hexagonal TlSrLi (P6_3/mmc), wavelength: 300, thickness: 10 / DFT-PBEsol / contrast of the reflectance between polarisations at 300 nm 12 points